Simulation summary

At the DFT-PBEsol level, orthorhombic HfZrPt₂Ga₄ (Amm2) (at 12 GPa) shows a density of states N(E) averaged over approximately EF ± 0.2 eV of 0.346 states/eV per atom. At the DFT (LDA) level, hexagonal TaIr₃ (P6₃/mmc) shows a density of states N(E) averaged over approximately EF ± 0.2 eV of 0.367 states/eV per atom.